GGA-PBEsol gives the point defect V_{Rh}⁰ (9-fold site) in cubic Ce4Rh12Si [Im-3m, no. 229] (34-atom supercell, elemental reference states) an E_f of 0.86 eV.

GGA-PBEsol predicts that the point defect V_{C}⁰ in hexagonal Hf4AuC2S [P-6m2, no. 187] (32-atom supercell, elemental reference states) has an E_f of 2.88 eV.

vdW-DF2 predicts that orthorhombic RuCo2Ni3Al6 [Pmm2, no. 25] (remark: doubtful) has a largest atomic spin magnetic moment of 0.222 μB.

vdW-DF2 gives orthorhombic Mg3SiS [Imma, no. 74] a D(E) averaged from about 0.4 eV below to about 0.4 eV above E_F of 0.190 states/eV per atom.

HSE06 hybrid DFT predicts that a slab model of the (100) surface of CaAl2Se4 (~7 Å thick, indexed on the ordered crystal's axes, outermost Se replaced by Te) has a computed bandgap energy of 3.35 eV.

BEEF-vdW predicts that the point defect H_{i}⁰ in tetragonal Y2PdGa7 [P4mm, no. 99] (30-atom supercell) has a D(E) averaged from about 0.4 eV below to about 0.4 eV above E_F of 0.311 states/eV per atom.

r2SCAN meta-GGA gives the point defect Pb_{Si} in triclinic Fe13Si2 [P-1, no. 2] (1 of 4 replaced) a lattice constant a of 4.087 angstrom, a cell length b of 6.471 angstrom, a lattice parameter c of 7.429 angstrom, a mean dopant–neighbour distance over the 8 closest atoms of 2.624 angstrom and a volume change per atom of 4.033 %.

HSE06 hybrid DFT gives the point defect V_{Pd}⁰ in cubic SrPd4Ag [F-43m, no. 216] (24-atom supercell, elemental reference states) (remark: doubtful: it includes the strain energy of another functional's geometry) an E_f of 1.30 eV.